Calculated properties

single oxygen vacancy near the interface between (100)-oriented orthorhombic Hf0.5Zr0.5O2 and the amorphous SiO2 beneath it, in orthorhombic Hf0.5Zr0.5O2, 1.8 Å from interface 2 | HSE06 (remark: one site in one model; shallow levels aren't counted) | stable charge with the Fermi level at the VBM of orthorhombic Hf0.5Zr0.5O2 2 e | stable charge with the Fermi level at the CBM of orthorhombic Hf0.5Zr0.5O2 -2 e
single oxygen vacancy near the interface between (100)-oriented orthorhombic Hf0.5Zr0.5O2 and the amorphous Al2O3 beneath it, 0.1 Å into the orthorhombic Hf0.5Zr0.5O2 from interface 2, at a site bonded to 1 Al + 1 Hf + 1 Zr | r2SCAN (remark: one site in one model; shallow levels aren't counted) | stable charge with the Fermi level at the VBM of orthorhombic Hf0.5Zr0.5O2 2 e | stable charge with the Fermi level at the CBM of orthorhombic Hf0.5Zr0.5O2 0.00 e